According to LDA, Al4Ru6SiGe in C2/m (remark: doubtful: it includes the strain energy of another functional's geometry) has an energy of mixing from Ru3Al2Si and Ru3Al2Ge in the Cmmm structure of 2.947 meV/atom.